First-principles data

harmonic transition-state theory on r2SCAN+rVV10//rev-vdW-DF2 run on surface reaction IrO(chd)(ads) → IrO(ads) + chd(ads) on Ir(100), chd: 1,3-cyclohexadiene (remark: the same calculation in rev-vdW-DF2 missed its lab check on barriers; the barrier may be far too high, as the path may not begin at the reactant's lowest pose; DFT didn't follow the whole path; the saddle is mainly another motion than the bond's breaking) finished: log10 k_fwd (s⁻¹) at 200 °C = -1.0, log10 k_fwd (s⁻¹) at 300 °C = 1.3, log10 k_fwd (s⁻¹) at 400 °C = 3.0, log10 of the reverse reaction rate per site in s⁻¹ at unit coverages and 300 °C = -9.5
r2SCAN with HSE06 band edges run on tetragonal perovskite lead(II) titanate, Mnᵢ defect (remark: a lower state may be missing) finished: ZPL (h⁺ capture at q = +2) = 1.71 eV, relaxation energy E_rel (hole capture, initial charge +2) = 0.53 eV, average phonon energy for hole capture in charge state +2 = 47 meV, Huang–Rhys factor (lower bound) for hole capture in the +2 charge state = 11.2, classical energy barrier for hole capture by multiphonon emission at charge +2 = 0.65 eV, 300 K emission peak width (FWHM) for capture of a VBM hole by the +2 charge state = 0.44 eV
RPBE//rev-vdW-DF2 run on elementary step SiHCl₃* → SiCl₃* + H* on NiSi(111) (Ni/Si termination, Cl precoverage 6.9 nm⁻²), 1.16 nm² cell (remark: the barrier may be too high, as the path starts above the reactants' lowest state; the layer rearranges into a higher form than its reference, and a lower one may exist) finished: E_TS relative to the gas-phase reactant = 2.19 eV
harmonic transition-state theory on rev-vdW-DF2 run on reaction Ni(acac)2* → Ni(acac)* + acac* on Al/Ni-terminated NiAl(110) precovered with 4.9 C2H5 per nm², 1.64 nm² cell, acac: acetylacetonate (remark: this method missed its lab check on clean surfaces' barriers; the layer rearranges into a higher form than its reference, and a lower one may exist; getting through the layer probably has a higher barrier; DFT didn't follow the whole path; may be too fast, as any rise to the separated fragments isn't counted) finished: log10 k_fwd (s⁻¹) at 200 °C = 8.3, log10 k_fwd (s⁻¹) at 300 °C = 8.9, log10 k_fwd (s⁻¹) at 400 °C = 9.4, common logarithm of the reaction probability per surface collision from the gas phase at 300 °C, layer blocking not included = -3.0
r²SCAN run on t-phase Hf₀.₅Zr₀.₅O₂ (space group P42/nmc) with 9.38 cation% Al and 9.38 cation% V, stress-free, one quasi-random Hf13Zr13Al3V3O64 cell (remark: the same calculation in r2SCAN+rVV10 missed its lab check; the tetragonal cell is distorted, and is tetragonal only on average) finished: average low-frequency dielectric constant at constant strain = 27.9, lowest principal static κ at fixed strain = 18.5, intermediate principal static κ at fixed strain = 27.3, highest principal static relative permittivity at constant strain = 38.0
RPBE on rescaled r2SCAN geometries run on one carbon atom introduced into the amorphous WN structure, in one cell, at the highest saddle of the easiest endless path, with nearby atoms N 1.37, W 2.01, W 2.02, W 2.32 Å away, without zero-point energy (remark: not checked against measurements; a lower path may have been missed; for H in metallic glasses such barriers are mostly above the measured ones; a learned potential made the glass) finished: E_a,perm per atom (diamond reference) = 3.41 eV
HSE06 run on wurtzite gallium mononitride in P6₃mc, Sc_Ga–Mn_Ga complex, charge +1, spin 3/2, about Cs symmetry, nucleus: N with 1 Mn at 1.96 Å and 3 Ga at 1.97 to 1.98 Å, 1.96 Å from the atom with the most spin finished: isotropic part of the nitrogen-14 hyperfine tensor = 7.67 MHz, axial part b of the ¹⁴N hyperfine interaction (A∥ = a_iso + 2b) = 1.67 MHz, ¹⁴N nuclear quadrupole coupling constant = -1.42 MHz, electric field gradient asymmetry parameter = 0.07, integrated spin magnetization in the atom's Voronoi volume = 0.079 electrons, s-orbital spin population in the atom's PAW sphere = 0.007 electrons
RPBE//rev-vdW-DF2 run on reaction MoCl5(g) + 9 SiH2I2(g) → MoSi2(s) + 9/2 SiI4(g) + 5/2 SiCl2(g) + 9 H2(g) (remark: this method missed its lab check, putting depositions too far uphill) finished: reaction energy from total electronic energies = -0.53 eV, Δ_rG at 200 °C, p_i = 1 bar for every gas = -3.49 eV, Δ_rG at 300 °C, p_i = 1 bar for every gas = -4.02 eV, Δ_rG at 400 °C, p_i = 1 bar for every gas = -4.57 eV
harmonic transition-state theory on r2SCAN+rVV10//rev-vdW-DF2 run on the reaction Ni(NO)* → Ni* + NO* on Al-terminated Ni2Al3(10-11) (remark: the same calculation in rev-vdW-DF2 missed its lab check on barriers) finished: log10 of the reverse reaction rate per site in s⁻¹ at unit coverages and 300 °C = 1.2
rev-vdW-DF2 run on single Sb_ad on Si(111) with all top-layer Si atoms singly F-terminated (remark: not checked against measurements; the adatom is metastable, as it's lower once it enters or rearranges the surface; an idealized termination) finished: E_b of the adatom relative to the free atom (negative = bound) = -0.155 eV
HSE06 run on bixbyite diindium trioxide, Bi_In defect, charge +1, spin 1/2, on the In site with 6 O at a mean 2.19 Å, about C2 symmetry, nucleus: O with 3 In at 2.17 to 2.26 Å and 1 Bi at 2.23 Å, 2.23 Å from the atom with the most spin, mean of 2 alike finished: principal component of A(¹⁷O) with the smallest absolute value = -34.3 MHz, ¹⁷O A-tensor eigenvalue of intermediate magnitude = -34.4 MHz, oxygen-17 hyperfine interaction tensor eigenvalue farthest from zero = -87.2 MHz, core-polarization contribution to the ¹⁷O isotropic hyperfine coupling constant = 14.3 MHz
r2SCAN ΔSCF run on amorphous In-Ga oxide (In:Ga = 1:5), Ga atom (with a share of the trapped electrons; neighbours O at 1.94, 1.95, 1.99 and 2.14 Å; nearest metal Ga at 2.44 Å; 1.71 Å from the defect) at an O vacancy with one H 3.0 Å away (charge -1; as H on metal; the missing O was bonded to 3 Ga; the metals nearest to the vacant site are Ga at 1.4 Å, Ga at 1.7 Å, Ga at 2.2 Å, Ga at 3.5 Å and Ga at 3.5 Å) (remark: not checked against measurements; a learned potential made the glass; metals trap two of the electrons, and in HSE06 such forms are almost never as stable as charge +1; includes a lasting rearrangement of the glass; without the cell's charged background, about 0.2 eV higher per unit of positive charge) finished: Ga 2p core-level binding energy shift relative to the Ga average in the defect-free film = -0.53 eV